## Cs2 Mg1 Pb1 (space group Cmcm), neutral cesium vacancy (V_Cs), 32-atom supercell, elemental reference states
r2SCAN meta-GGA results
formation energy: 1.2 eV

## Al2 P1 Sb1 (space group I-42d), (110) surface plane, 10.3 Å thick layer
r2SCAN meta-GGA results
ionization energy: 5.5 eV